clean Co(0001), surface Co atom (bonded to 9 Co, and to S of the adsorbate; level with the adsorbate-free surface's top heavy atom) beside reacted MeSO3H (split into CH3O2S (on Co) and OH (on Co)), at a coverage of 1.19/nm²
functional: RPBE ΔSCF on r2SCAN+rVV10 geometries
remark: its lab check passed, but had no case like this; its calibration, in a metal, may not carry over; other products may be lower; about the mean of a spin-split line
core-level Co 2p3/2 binding energy (from the Fermi level, calibrated to one measured line): 778.23 eV